Simulation summary

crystal	case	functional	remark	result
anatase-phase TiO₂ with 1 Sc substituted for Ti and 1 H inserted interstitially in a cell of 8 formula units	lowest arrangement found, stress-free, space group Cm, the ideal anatase cell's axes a ≤ b	DFT-LDA	not checked against measurements; includes local shifts around the defects	average a-axis polar displacement of titanium atoms 0.022 Å; average polar displacement of Ti along b 0.000 Å; mean polar displacement Δ_Ti along c 0.008 Å; formal-charge ionic polarization 1.3 μC/cm2
rutile TiO2 with 1 Y for Ti and 1 interstitial H in 16 formula units	lowest arrangement found, stress-free, space group P1, the ideal rutile cell's axes a ≤ b	r2SCAN+rVV10	not checked against measurements; the rutile cell can't hold a distortion that may lower it; undoped rutile TiO2 comes out much too soft; includes local shifts around the defects	average a-axis polar displacement of titanium atoms 0.020 Å; average polar displacement of Ti along b 0.016 Å; mean polar displacement Δ_Ti along c 0.026 Å
(001)-oriented TiO₂/SiO₂ superlattice in the rutile structure	3 and 1 cation planes in turn, stress-free, space group Amm2, the ideal rutile cell's axes a ≤ b	DFT (PBEsol)	not checked against measurements; undoped rutile TiO2 comes out much too soft	average a-axis polar displacement of titanium atoms 0.095 Å; average polar displacement of Ti along b 0.095 Å; mean polar displacement Δ_Ti along c 0.000 Å
TiO₂:Zr (rutile, 5 Zr_Ti in 8 f.u.)	one quasi-random cell, stress-free, space group Imm2, the ideal rutile cell's axes a ≤ b	r2SCAN+rVV10	not checked against measurements; undoped rutile TiO2 comes out much too soft; includes local shifts around the defects	average a-axis polar displacement of titanium atoms 0.116 Å; average polar displacement of Ti along b 0.116 Å; mean polar displacement Δ_Ti along c 0.000 Å
TiO₂:Zr (rutile, 1 Zr_Ti in 8 f.u.)	(110) film clamped to the lattice of RuO2, space group P1, the ideal rutile cell's axes a ≤ b	r2SCAN+rVV10	not checked against measurements; functionals give different space groups; for one orientation of the dopants; undoped rutile TiO2 comes out much too soft; includes local shifts around the defects	average a-axis polar displacement of titanium atoms 0.016 Å; average polar displacement of Ti along b 0.009 Å; mean polar displacement Δ_Ti along c 0.018 Å
CaTiO₃ perovskite with 2 Y on Ca sites and 1 calcium vacancy per 8 f.u.	lowest arrangement found, stress-free, space group Pm, pseudocubic axes a ≤ b ≤ c	DFT (PBEsol)	not checked against measurements; the perovskite cell's tilts and polarity may come from its cation order; includes local shifts around the defects	average a-axis polar displacement of titanium atoms 0.000 Å; average polar displacement of Ti along b 0.045 Å; mean polar displacement Δ_Ti along c 0.090 Å
SrTiO₃ perovskite	(111) film clamped to the lattice of SrNbO3, space group Cc, pseudocubic axes a ≤ b ≤ c	r2SCAN+rVV10	not checked against measurements; omits the quantum motion that keeps real SrTiO3 non-polar	average a-axis polar displacement of titanium atoms 0.119 Å; average polar displacement of Ti along b 0.094 Å; mean polar displacement Δ_Ti along c 0.094 Å
layered perovskite Sr₂TiO₄ (Ruddlesden-Popper type) with Ca occupying 1 of the Sr sites in every 4 formula units	stress-free, space group Cm, the ideal Ruddlesden-Popper cell's axes a ≤ b	r2SCAN+rVV10	not checked against measurements; includes local shifts around the defects	average a-axis polar displacement of titanium atoms 0.000 Å; average polar displacement of Ti along b 0.022 Å; mean polar displacement Δ_Ti along c 0.006 Å
Zr-substituted perovskite SrTiO₃ (5 Zr on Ti sites per 8 formula units)	one quasi-random cell, stress-free, space group P1, pseudocubic axes a ≤ b ≤ c	DFT-LDA	not checked against measurements; omits the quantum motion that keeps real SrTiO3 non-polar; includes local shifts around the defects	average a-axis polar displacement of titanium atoms 0.079 Å; average polar displacement of Ti along b 0.074 Å; mean polar displacement Δ_Ti along c 0.003 Å
CaTiO₃ perovskite	(001) film at -1% biaxial strain, space group Pm, pseudocubic axes a ≤ b	DFT (PBEsol)	not checked against measurements; functionals disagree on whether it's polar	average a-axis polar displacement of titanium atoms 0.003 Å; average polar displacement of Ti along b 0.000 Å; mean polar displacement Δ_Ti along c 0.063 Å
rutile TiO2 with 2 Al for Ti and 1 O vacancy in 8 formula units	lowest arrangement found, (001) film clamped to the lattice of RuO2, space group Cm, the ideal rutile cell's axes a ≤ b	DFT-LDA	not checked against measurements; undoped rutile TiO2 comes out much too soft; includes local shifts around the defects	average a-axis polar displacement of titanium atoms 0.027 Å; average polar displacement of Ti along b 0.027 Å; mean polar displacement Δ_Ti along c 0.043 Å; formal-charge ionic polarization 10.5 μC/cm2
rutile-type TiO₂ with 2 substitutional Al on the Ti sublattice and 1 vacancy on the O sublattice per 16-formula-unit cell	lowest arrangement found, (001) film clamped to the lattice of RuO2, space group Cm, the ideal rutile cell's axes a ≤ b	DFT (PBEsol)	not checked against measurements; the rutile cell can't hold a distortion that may lower it; functionals disagree on whether it's polar; undoped rutile TiO2 comes out much too soft; includes local shifts around the defects	average a-axis polar displacement of titanium atoms 0.030 Å; average polar displacement of Ti along b 0.030 Å; mean polar displacement Δ_Ti along c 0.004 Å
rutile-type TiO₂ with 1 substitutional Sr on the Ti sublattice and 1 vacancy on the O sublattice per 16-formula-unit cell	lowest arrangement found, stress-free, space group Cm, the ideal rutile cell's axes a ≤ b	DFT (PBEsol)	not checked against measurements; the rutile cell is partly reconstructed; the rutile cell can't hold a distortion that may lower it; undoped rutile TiO2 comes out much too soft; includes local shifts around the defects	average a-axis polar displacement of titanium atoms 0.004 Å; average polar displacement of Ti along b 0.004 Å; mean polar displacement Δ_Ti along c 0.059 Å
rutile-type TiO₂ with 2 substitutional Al on the Ti sublattice and 1 vacancy on the O sublattice per 8-formula-unit cell	lowest arrangement found, (101) film clamped to the lattice of MoO2, space group P1, the ideal rutile cell's axes	DFT-LDA	not checked against measurements; undoped rutile TiO2 comes out much too soft; includes local shifts around the defects	average a-axis polar displacement of titanium atoms 0.070 Å; average polar displacement of Ti along b 0.075 Å; mean polar displacement Δ_Ti along c 0.043 Å
rutile TiO2 with 1 W for Ti and 2 N for O in 8 formula units	lowest arrangement found, stress-free, space group Cm, the ideal rutile cell's axes a ≤ b	r2SCAN+rVV10	not checked against measurements; undoped rutile TiO2 comes out much too soft; includes local shifts around the defects	average a-axis polar displacement of titanium atoms 0.019 Å; average polar displacement of Ti along b 0.019 Å; mean polar displacement Δ_Ti along c 0.063 Å
rutile-type TiO₂ with 2 substitutional Ga on the Ti sublattice and 1 vacancy on the O sublattice per 12-formula-unit cell	lowest arrangement found, stress-free, space group Pmm2, the ideal rutile cell's axes a ≤ b	r2SCAN+rVV10	not checked against measurements; undoped rutile TiO2 comes out much too soft; includes local shifts around the defects	average a-axis polar displacement of titanium atoms 0.005 Å; average polar displacement of Ti along b 0.005 Å; mean polar displacement Δ_Ti along c 0.000 Å